## bare monoclinic HfO2(-111), Cl atom (bonded to Hf) of intact adsorbed HfCl4, coverage 0.76 per nm²
r²SCAN ΔSCF on r²SCAN+rVV10 geometries results
remark: its lab check passed, but had no case like this; partly dissociated, with a bond stretched by over 18%
core-level Cl 2p3/2 binding energy (from the vacuum level of the adsorbate-free surface, calibrated to one measured line): 203.80 eV

## HfO2 in the tetragonal P42/nmc structure with Er replacing 18.8% of the cations, charge-balanced by vacancies on 4.69% of the O sites, σ = 0, single SQS configuration, Hf26Er6O61
LDA results
remark: not checked against measurements; the tetragonal cell is distorted, and is tetragonal only on average; the cell is held, and may deform if free; nearer to cubic than to tetragonal
mean optical permittivity: 5.02

## silicon-rich amorphous SiN:H network in which H makes up 13% of the atoms (Si52N56H16 cell), reaction Si-Si + HF → Si-F + H-Si of one molecule with one Si-Si bond, at one 2.56 Å bond picked for a low transition state, with the attacked Si bonded to 1 H, 2 N and 1 Si, and the leaving Si to 1 N and 3 Si at angles of 89°, 118° and 126° to the bond
PBE0-D3(BJ) on r²SCAN+rVV10 geometries results
remark: not checked against measurements; the glass is a bond-switching model
energy of the molecule beside the bond before it reacts (relative to the free gas and the empty glass): -0.65 eV

## neutral Y atom interacting with a neutral Re atom in vacuum, lowest-energy state found, with respect to the isolated atoms
scalar-relativistic ωB97M-V results
remark: not checked against measurements; lacks spin-orbit coupling, which matters here
interaction energy (1.8 Å apart): 2.460 eV
interaction energy (2 Å apart): -0.219 eV
interaction energy (2.2 Å apart): -1.055 eV